Compound  System  Theory  Remark  Harmonic frequency ω [cm-1]
β-Si3N4(0001) with 6.0 NH2 and 6.0 NH per nm²  band of the Si-C stretch of CH3 bonded to Si (mixed with the skeletal bend at Si bonded to C and three N; symmetric Si-N stretch of NH bonded to two Si; the higher in wavenumber of 2 such; one mode per cell) at the reacting site after the step N-H* + SiMe2(NMe2)2 → N-SiMe(NMe2)2* + CH4, 1.5 nm² cell  r²SCAN+rVV10  such values missed their lab check in r2SCAN+rVV10; the product may have lower forms  752